Simulation summary

- defect stannite zinc selenogallate [I-42m, no. 121]: PET-MAD-S 1.6 (machine-learned potential) volume per atom 24.1 A^3/atom
- GaNTi2 [R-3m, no. 166], at 20 GPa: DFT (r2SCAN) (remark: without LO-TO splitting) highest-frequency Γ mode without LO–TO splitting 670 1/cm
- AsGaInSb [Pmn21, no. 31]: DFT (PBEsol) lowest q = 0 optical phonon frequency ν_opt (minus sign if imaginary) 32.84 1/cm, Tr(κ_L)/3 at 300 K 8.081 W/mK, average κ_L at 300 K (isotopically pure) 8.124 W/mK
- hcp Ag [P63/mmc]: DFT (PBEsol) density of states within about 0.4 eV of the Fermi energy 0.290 states/eV per atom, highest zone-center phonon frequency of the computed cell 176.5 1/cm
- Li4CuNCl2 [Immm]: HSE12s calculated minimum vertical band gap 2.729 eV, direction-averaged hole mass m_h (harmonic mean) 1.173 mₑ
- Ag4Te4Ti [I-42m, no. 121]: DFT (r2SCAN) (remark: without LO-TO splitting) highest-frequency Γ mode without LO–TO splitting 247 1/cm
- Br2ClSc [P1, no. 1]: PBE0 calculated minimum vertical band gap 5.288 eV
- In2TiZn [P4/mmm, no. 123]: DFT (r2SCAN) density of states within about 0.2 eV of the Fermi energy 0.309 states/eV per atom, average Fermi velocity 6.413 10⁵ m/s, polarization-averaged intraband plasma energy 4.586 eV, ω_p (basal plane) 4.548 eV, c-axis unscreened plasma energy 4.660 eV, direction-averaged ρλ 17.14 10⁻¹⁶ Ω m²